DFT results

| formula | space group | functional | remark | highest zone-center phonon frequency [cm-1] |
|---|---|---|---|---|
| BaAgAuSnSe4 | C2 | r2SCAN+rVV10 | without LO-TO splitting | 238 |